Simulation summary

hexagonal La$_{3}$Ga (P6$_{3}$/mmc) by r²SCAN -> elastic constant (C11) 55.9 GPa, elastic constant (C12) 30.5 GPa, elastic constant (C13) 27.9 GPa, elastic constant (C33) 76.1 GPa, elastic constant (C44) 23.2 GPa
orthorhombic HfZr$_{2}$NiAu$_{2}$Al$_{3}$ (Amm2) by r²SCAN -> elastic constant (C44) 65.2 GPa, elastic constant (C55) 106 GPa, elastic constant (C66) 107 GPa
orthorhombic YbCoC$_{2}$ (Amm2) by r²SCAN -> elastic constant (C11) 179 GPa, elastic constant (C12) 57.8 GPa, elastic constant (C13) 85.3 GPa, elastic constant (C22) 416 GPa, elastic constant (C23) 148 GPa, elastic constant (C33) 331 GPa
monoclinic BaMg$_{3}$Ga (P2$_{1}$/m) by r²SCAN -> elastic constant (C11) 57.1 GPa, elastic constant (C12) 14.8 GPa, elastic constant (C13) 12.1 GPa, elastic constant (C22) 59.2 GPa, elastic constant (C23) 22.6 GPa, elastic constant (C33) 48.2 GPa
orthorhombic CuInHfS$_{4}$ (Imma) by r²SCAN -> elastic constant (C11) 151 GPa, elastic constant (C12) 44.8 GPa, elastic constant (C13) 58.3 GPa, elastic constant (C22) 137 GPa, elastic constant (C23) 68.3 GPa, elastic constant (C33) 113 GPa
monoclinic molybdenum tetraphosphide (C2/c) by r²SCAN -> elastic constant (C44) 69.6 GPa, elastic constant (C55) 85.4 GPa, elastic constant (C66) 163 GPa, elastic constant (C15) 17.0 GPa, elastic constant (C25) -12.0 GPa, elastic constant (C35) 28.4 GPa
monoclinic SrZnV$_{2}$O$_{7}$ (P2$_{1}$/c) by r²SCAN -> elastic constant (C11) 104 GPa, elastic constant (C12) 47.9 GPa, elastic constant (C13) 64.4 GPa, elastic constant (C22) 177 GPa, elastic constant (C23) 68.0 GPa, elastic constant (C33) 147 GPa
monoclinic ordered CuTe$_{0.5}$Se$_{1.5}$ (Cc) by r²SCAN -> elastic constant (C44) 18.7 GPa, elastic constant (C55) 8.4 GPa, elastic constant (C66) 27.8 GPa, elastic constant (C15) 3.3 GPa, elastic constant (C25) -5.1 GPa, elastic constant (C35) -7.3 GPa
Co5RhAl6 (Cmmm) by r²SCAN -> elastic constant (C11) 359 GPa, elastic constant (C12) 56.2 GPa, elastic constant (C13) 109 GPa, elastic constant (C22) 359 GPa, elastic constant (C23) 109 GPa, elastic constant (C33) 328 GPa
tetragonal Zr$_{2}$FeRu$_{5}$B$_{2}$ (P4/mbm) by r²SCAN -> elastic constant (C11) 410 GPa, elastic constant (C12) 190 GPa, elastic constant (C13) 145 GPa, elastic constant (C33) 446 GPa, elastic constant (C44) 125 GPa, elastic constant (C66) 143 GPa
SrCr3(BO3)4 (R32) by r2SCAN+U -> elastic constant (C11) 363 GPa, elastic constant (C12) 157 GPa, elastic constant (C13) 112 GPa, elastic constant (C33) 195 GPa, elastic constant (C44) 67.6 GPa, elastic constant (C14) 34.4 GPa
Ag2ScInS4 (I-4) by r²SCAN -> elastic constant (C16) -0.2 GPa
orthorhombic Zr$_{4}$RuCu (Cmmm) by r²SCAN -> elastic constant (C11) 197 GPa, elastic constant (C12) 102 GPa, elastic constant (C13) 100 GPa, elastic constant (C22) 184 GPa, elastic constant (C23) 99.6 GPa, elastic constant (C33) 198 GPa
cubic La$_{21}$Fe$_{8}$Sn$_{7}$C$_{12}$ (Fm$\bar{3}$m) by r²SCAN -> elastic constant (C11) 110 GPa, elastic constant (C12) 39.5 GPa, elastic constant (C44) 44.6 GPa
hexagonal SrPt$_{2}$Zn$_{3}$ (P6/mmm) by r²SCAN -> elastic constant (C11) 148 GPa, elastic constant (C12) 82.0 GPa, elastic constant (C13) 80.5 GPa, elastic constant (C33) 174 GPa, elastic constant (C44) 35.7 GPa
monoclinic TiTa$_{2}$Te$_{4}$ (C2/m) by r²SCAN -> elastic constant (C44) 54.6 GPa, elastic constant (C55) 36.6 GPa, elastic constant (C66) 37.7 GPa, elastic constant (C15) -10.5 GPa, elastic constant (C25) 12.7 GPa, elastic constant (C35) 4.0 GPa
tetragonal VRh$_{4}$Ga$_{3}$ (P4/mmm) by r²SCAN -> elastic constant (C11) 324 GPa, elastic constant (C12) 123 GPa, elastic constant (C13) 182 GPa, elastic constant (C33) 265 GPa, elastic constant (C44) 101 GPa, elastic constant (C66) 67.0 GPa
β-barium dihydroxide by r²SCAN -> elastic constant (C46) -2.8 GPa
monoclinic Y$_{6}$ZnTe$_{3}$S$_{2}$ (C2/m) by r2SCAN+rVV10 -> elastic constant (C11) 125 GPa, elastic constant (C12) 35.6 GPa, elastic constant (C13) 51.5 GPa, elastic constant (C22) 124 GPa, elastic constant (C23) 50.8 GPa, elastic constant (C33) 116 GPa
rhombohedral zinc fluorotitanate (R$\bar{3}$) by r²SCAN -> elastic constant (C15) -4.2 GPa
orthorhombic ZrNbMn (Imma) by r²SCAN -> elastic constant (C44) 63.9 GPa, elastic constant (C55) 46.1 GPa, elastic constant (C66) 60.3 GPa
Sr2Mg12Sn7 (P-3) by r²SCAN -> elastic constant (C15) 2.1 GPa
monoclinic RbCu$_{3}$S$_{2}$ (C2/m) by r²SCAN -> elastic constant (C46) 8.2 GPa
trigonal Y$_{2}$HfN$_{3}$ (P$\bar{3}$m1) by r²SCAN -> elastic constant (C11) 398 GPa, elastic constant (C12) 102 GPa, elastic constant (C13) 110 GPa, elastic constant (C33) 401 GPa, elastic constant (C44) 157 GPa, elastic constant (C14) 10.5 GPa